DFT results

With r2SCAN, we obtain for the (101) surface of MnP-type PtGe (Pnma) (ending in Ge over Ge and 2 Pt) a Δz of surface Ge (positive away from the slab center) of -0.12 Å.